Simulation summary

N on O's site next to Si on Zn's site in wurtzite ZnO (P63mc) (charge +1, Cs symmetry, local vibrational mode: the 6th highest of 10) was studied in r2SCAN (remark: its lab check passed, but had no case like this; may lie within the host's longitudinal optical band), where its isotope shift of the harmonic wavenumber (³⁰Si in place of ²⁸Si at the defect's Si) equals -0.6 cm-1. Within RPBE//r²SCAN+rVV10, the reaction Zn(NMe3)* + 2 F* → Zn vacancy + ZnF2(NMe3)(g) at a top Zn atom (originally bonded to 5 F) on ZnF₂(110) surface (1.65 nm² slab cell) (remark: not checked against measurements) is found to have a desorption energy of the etch product of 1.60 eV. the reaction Ir(hfac)(CO)2* → Ir(CF3C(O)CC(CF3)O)(CO)2* + H* on Ir(211) precovered with 1.1 hfac per nm² (1.82 nm² cell, hfac: hexafluoroacetylacetonate) was studied in rev-vdW-DF2 (remark: this method missed its lab check on clean surfaces' barriers), where its activation barrier from the adsorbed reactant equals 1.43 eV, its energy of the transition state relative to the gas-phase reactant equals -2.50 eV and its energy of the transition state less that on the clean surface, both relative to the gas equals 0.13 eV. Within r²SCAN molecular dynamics, one impact of a neutral 35 eV Ar atom on bare TiN(100) surface (perpendicular impact aimed 0.1 Å from the highest Ti atom, trajectory 0.10 Å from an Ti 0.2 Å deep and 0.10 Å from an N 2.2 Å deep, slab temperature 0 K, depth increasing into the slab from zero at the host's highest atom, negative above it) (remark: one trajectory, not a mean) is found to have a kinetic energy of the slab (at 160.6 fs) of 12.00 eV and a kinetic energy of the slab (at 454.2 fs) of 5.94 eV. The reaction Sn(OCH3)2* + F* + Si(CH3)3(OCH3)(g) → Sn(OCH3)3* + SiF(CH3)3(g) at a top Sn atom (originally bonded to 5 O and 1 F) on fluorinated rutile SnO2(110), with 9.3 F per nm² (1.29 nm² cell) was studied in r²SCAN+rVV10 (remark: not checked against measurements; a state may be metastable; sensitive to the slab's thickness; the last uptake includes an O atom's return to its site), where its reaction energy of the ligand's uptake equals 0.77 eV. An O atom (neighbours Ga at 1.89 Å (which has 4 O), Zn at 1.93 Å (4 O), Zn at 1.96 Å (4 O); 2.8 Å from the defect) at an O vacancy holding one H (charge -1; as H on metal; the missing O was bonded to 1 Ga and 2 Zn; nearest metals Zn at 1.2 Å, Zn at 1.8 Å, Ga at 1.9 Å, Zn at 3.3 Å and Ga at 3.8 Å) in low-density non-crystalline InGaZnO₄ (mass density 5.53 g/cm³) was studied in r2SCAN (remark: such values missed their lab check; a learned potential made the glass; it may ionize in a larger cell; metals trap two of the electrons, and in HSE06 such forms are almost never as stable as charge +1), where its quadrupole coupling C_Q of ¹⁷O equals 3.41 MHz and its field-gradient asymmetry η equals 0.70. An antimony–phosphorus defect pair (SbSi–PGe) in zinc-blende Si₀.₅Ge₀.₅ (an ordered alloy, charge +1, spin 1/2, about C3v symmetry, nucleus: Si with 4 Ge at 2.40 Å, 5.83 Å from the atom with the most spin, mean of 3 alike) was studied in PBEsol on HSE06 geometries (remark: the isotropic part lacks core polarization), where its isotropic ²⁹Si hyperfine coupling a equals -26.2 MHz and its axial ²⁹Si hyperfine coupling b (A∥ = a + 2b) equals -1.00 MHz. F occupying the oxygen site in amorphous 1:3:6 In-Ga-Zn oxide (O site whose first coordination shell was In, Zn, In and In at 2.12, 2.15, 2.29 and 2.41 Å, respectively) was studied in DD-PBE0 (remark: a learned potential made the glass; not checked against measurements; one site in one model), where its Fermi level, counted upwards from the conduction band minimum, at which the ion takes two electrons and parts into a neutral O vacancy and a distant ion (charge +1) equals -0.01 eV. the CHC(O)CHC(O)O adsorbate on Rh(100) was studied in RPBE//rev-vdW-DF2 (remark: the same calculation in rev-vdW-DF2 missed its lab check), where its formation energy (against CH4(g), H2O(g) and H2(g)) equals 7.09 eV. Within rev-vdW-DF2, an ordered monolayer of the phosphonic acid C11H25O3P (R-PO(OH)2 → RPO3H* + ½ H2, R = undecyl) on clean RuAl(110) (surface density 3.99 molecules per nm², 1 in each cell) (remark: not checked against measurements; r2SCAN+rVV10's magnetism here may be an artefact) is found to have a reaction energy per molecule (from the uncoated surface and the gas, negative if favourable) of -2.73 eV, a reaction energy per area (from the uncoated surface and the gas, negative if favourable) of -10.9 eV/nm² and a work function of the uncoated surface of 4.95 eV. As on Si's site near the interface of SiO2 on Si(001) (model 3) (within a-SiO₂, 1.6 Å beyond interface 2, first shell of 4 O) was studied in HISS (remark: one site in one model; the same calculation in HSE06 missed its lab check), where its transition level above valence band of Si (0/-1) equals 1.26 eV. A Ga atom (bonded to 4 O; 2.45 Å from the defect) at interstitial H (charge -1; as a hydroxyl; nearest metals Ga at 2.5 Å, Zn at 2.6 Å, Ga at 2.7 Å, Zn at 2.7 Å and Zn at 2.7 Å) in non-crystalline Ga-Zn oxide of metal composition Ga:Zn = 1:2 was studied in LAK on r²SCAN geometries (remark: such values missed their lab check; a learned potential made the glass; metals trap two of the electrons, and in HSE06 such forms are almost never as stable as charge +1), where its quadrupole coupling C_Q of ⁷¹Ga equals 16.4 MHz.